DFT-r2SCAN predicts that Sb-121 Moessbauer spectrometry of monoclinic Fe3Sb(PO4)4 (Pm, no. 6) has an isomer shift against InSb (Sb) of -5.87 mm/s, a quadrupole coupling (Sb) of -2.49 mm/s, a field gradient Vzz (Sb) of 5.68 ×10²¹ V/m² and a field gradient's asymmetry (Sb) of 0.07.